Calculated properties

formula & symmetry & method & remark & energy of mixing from NbCoGe and TaCoGe in the F-43m structure [meV/atom] \\
\hline
TaNb3Co4Ge4 & P-43m & HSE06 hybrid DFT & doubtful: it includes the strain energy of another functional's geometry & -0.390 \\